Simulation summary

With r2SCAN+rVV10, we obtain for the band of the O-H stretch of OH bonded to Hf (the 2nd highest in wavenumber of 3 such; one mode per cell) at the reacting site before the step Hf-O-H* + AlMe3 → Hf-O-AlMe2* + CH4 (earlier: HfCl4 binds at O-H and loses Cl as HCl, then H2O replaces the grafted group's Cl with OH, releasing HCl (three times)) on α-cristobalite SiO2(101) slab bearing 4.9 single silanols (≡Si-OH) per square nanometer of surface (1.6 nm² per periodic cell) (remark: such values missed their lab check in r2SCAN+rVV10) a harmonic frequency of 3852 1/cm, a Morse-corrected vibrational frequency of 3667 1/cm and a harmonic frequency of the deuterated isotopologue (D replacing H) of 2806 1/cm. Calculations on the band of the rock of NH2 bonded to Si (3 modes per cell) at the reacting site before the step N-H* + RuCp2 → N-Ru(C5H5)* + CpH on β-Si3N4(0001) with surface densities of 6.0 nm⁻² for NH2 and 6.0 nm⁻² for NH (1.5 nm² per periodic cell) with GGA-PBEsol (remark: such values missed their lab check in r2SCAN+rVV10) yield an intensity-weighted band center in the harmonic approximation of 869 1/cm. Calculations on the band of the antisymmetric Hf-O stretch of O bonded to three Hf (mixed with the skeletal bend at Hf bonded to Cl and four O; Hf-O stretch of O bonded to two Hf; the 2nd highest in wavenumber of 3 such; one mode per cell) at the reacting site after the step O-H* + (O)2HfCl2* → (O)3HfCl* + HCl (earlier: HfCl4 binds at O-H and loses Cl as HCl, then the grafted group loses Cl as HCl to another O-H; one surface proton had also moved) on hydroxylated (001) surface of monoclinic HfO2 with 7.6 bridging OH groups per nm² (1.1 nm² per periodic cell) with rev-vdW-DF2 (remark: such values missed their lab check in r2SCAN+rVV10; the product may have lower forms; less sure, as it couples to atoms that were held) yield a harmonic frequency of 658 1/cm. Calculations on a defect pair of an Al atom occupying a Zn lattice site and a H interstitial in ZnTe (space group F-43m, No. 216) (charge 0, C3v symmetry, local vibrational mode: the highest of 3, mainly a stretch of Al-H) with HSE06 at r2SCAN's lattice yield a vibrational wavenumber in the harmonic approximation using a cell with 64 sites and a single k point of 1757 1/cm. Calculations on a defect pair of a B atom occupying a Ga lattice site and a F interstitial in wurtzite GaN (space group P6_3mc, No. 186) (charge -1, C3v symmetry, local vibrational mode: the highest of 7, shared by the defect's B and F) with PBEsol at r2SCAN's lattice yield a harmonic vibrational frequency of 1136 1/cm. Calculations on the band of the bend of OH bonded to two Zn (mixed with the bend of OH bonded to Ga and In; the lower in wavenumber of 2 such; one mode per cell) at the reacting site before the step O-H* + O-AlMe2* → (O)2AlMe* + CH4 (earlier: AlMe3 monomer binds at O-H and loses Me as CH4) on amorphous InGaZnO4 with a surface OH density of 6.9 nm⁻² (1.2 nm² per periodic cell) with GGA-PBEsol (remark: such values missed their lab check in r2SCAN+rVV10; one small patch, and a learned potential made the glass) yield a harmonic frequency of 830 1/cm. Calculations on a defect pair of a La atom occupying a Zr lattice site and a H interstitial in ZrSiO4 (space group I4_1/amd, No. 141) (charge 0, C1 symmetry, local vibrational mode: the highest of 4, mainly a stretch of O-H) with RPBE at r2SCAN's lattice (remark: rough, as the stretch pulls hard on its neighbours) yield a vibrational wavenumber in the harmonic approximation using a cell with 96 sites and a single k point of 2956 1/cm. With GGA-PBEsol, we obtain for the band of the twist of NH2 bonded to Al and Hf (mixed with the bend of NH bonded to three Al; one mode per cell) at the reacting site after the step N-H* + N-Hf(NH2)3* → (N)2Hf(NH2)2* + NH3 (earlier: HfCl4 binds at N-H and loses Cl as HCl, then NH3 replaces the grafted group's Cl with NH2, releasing HCl (three times)) on AlN(10-10) with NH2 and H coadsorbed one per site on all first-layer Al and N atoms respectively (0.9 nm² per periodic cell) (remark: the product may have lower forms) a harmonic frequency of 982 1/cm. Calculations on the band of the symmetric Mo-C stretch of C bonded to three Mo, O and Ru (mixed with the skeletal bend at C bonded to three Mo, O and Ru; symmetric Ru-C stretch of C bonded to three Mo, O and Ru; the higher in wavenumber of 2 such; one mode per cell) at the reacting site after the step Ru(dmbd)(CO)3 → Ru(dmbd)(CO)2* + CO* (dmbd = 2,3-dimethylbutadiene) on pristine Mo(110) slab (1.1 nm² per periodic cell) with GGA-PBEsol (remark: such values missed their lab check in r2SCAN+rVV10; the product may have lower forms) yield a harmonic frequency of 611 1/cm. With GGA-PBEsol, we obtain for the band of the antisymmetric C-H stretch of CH3 bonded to three Rh (2 modes per cell) at the reacting site after the step InMe3 → InMe2* + Me* on pristine Rh(111) slab (1.0 nm² per periodic cell) (remark: such values missed their lab check in r2SCAN+rVV10; the product may have lower forms) an intensity-weighted band center in the harmonic approximation of 2682 1/cm. With r2SCAN+rVV10, we obtain for the band of the O-H stretch of hydrogen-bonded OH bonded to two Zr (the lower in wavenumber of 2 such; one mode per cell) at the reacting site after the step O-H* + MoO2Cl2 → O-MoO2Cl* + HCl on hydroxylated (001) surface of monoclinic ZrO2 with 7.5 bridging OH groups per nm² (1.1 nm² per periodic cell) (remark: such values missed their lab check in r2SCAN+rVV10; the product may have lower forms) a harmonic frequency of 3196 1/cm and a harmonic frequency of the deuterated isotopologue (D replacing H) of 2329 1/cm. With r2SCAN+rVV10, we obtain for the band of the C-C stretch of CH bonded to two C and Co (the lower in wavenumber of 2 such; one mode per cell) at the reacting site after the step CoCp(CO)2 → Co(C5H5)(CO)* + CO* on pristine Ru(0001) slab (1.0 nm² per periodic cell) (remark: such values missed their lab check in r2SCAN+rVV10; the product may have lower forms) a harmonic frequency of 1131 1/cm and a harmonic frequency of the deuterated isotopologue (D replacing H) of 1074 1/cm. With r2SCAN+rVV10, we obtain for the band of the torsion of CH3 bonded to C (2 modes per cell) at the reacting site after the step Si-H* + Mo(NtBu)2(NMe2)2 → Si-Mo(NtBu)2(NMe2)* + HNMe2 on 2×1-reconstructed (100) face of silicon with one hydrogen atom chemisorbed on every dimer atom (1.2 nm² per periodic cell) (remark: the product may have lower forms) an intensity-weighted band center in the harmonic approximation of 302 1/cm and a harmonic frequency of the deuterated isotopologue (D replacing H) of 220 1/cm. Calculations on the band of the Al-O stretch of OH bonded to two Al (mixed with the bend of OH bonded to two Al; the lower in wavenumber of 2 such; one mode per cell) at the reacting site after the step O-H* + Hf(MeCp)2Me(OMe) → O-Hf(MeCp)2(OMe)* + CH4 on hydroxyl-terminated α-Al2O3(0001) (15.3 μ-OH/nm²) (1.4 nm² per periodic cell) with GGA-PBEsol (remark: such values missed their lab check in r2SCAN+rVV10; the product may have lower forms; less sure, as it couples to atoms that were held) yield a harmonic frequency of 613 1/cm. With PBEsol at r2SCAN's lattice, we obtain for a defect pair of a P atom occupying a Si lattice site and a Si vacancy in 4H-SiC (4H polytype, charge -3, Cs symmetry, local vibrational mode: the 3rd highest of 3 found about its light atoms, mostly of atoms other than the defect's P, in a phonon gap) (remark: its lab check passed, but had no case like this; the defect has a further local mode, which wasn't calculated) a harmonic vibrational frequency of 686 1/cm. Calculations on a N interstitial in zinc-blende GaAs (charge 0, C2v symmetry, local vibrational mode: the 2nd highest of 3) with PBEsol at r2SCAN's lattice yield a vibrational wavenumber in the harmonic approximation using a cell with 64 sites and a single k point of 650 1/cm. With GGA-PBEsol, we obtain for a defect pair of a substitutional C atom and a substitutional Si atom in diamond-cubic Ge (space group Fd-3m, No. 227) (at the measured lattice, charge 0, C3v symmetry, local vibrational mode: the 2nd highest of 4, 2-fold degenerate) a vibrational wavenumber in the harmonic approximation using a cell with 64 sites and a single k point of 504 1/cm. Calculations on Ta on Mo's site next to interstitial H in 2H-MoS2 (space group P63/mmc) (2H polytype, at the measured lattice, charge 0, C2v symmetry, local vibrational mode: the 4th highest of 4, mostly of atoms other than the defect's H, in a phonon gap) with r2SCAN meta-GGA (remark: its lab check passed, but had no case like this) yield a harmonic vibrational frequency of 247 1/cm. With r2SCAN meta-GGA, we obtain for the B self-interstitial in BN (space group F-43m, No. 216) (charge -1, Cs but nearly C2v symmetry, local vibrational mode: the 3rd highest of 3) a harmonic vibrational frequency of 1520 1/cm and a mode wavenumber in the harmonic approximation (defect B as B-10 rather than B-11) of 1559 1/cm.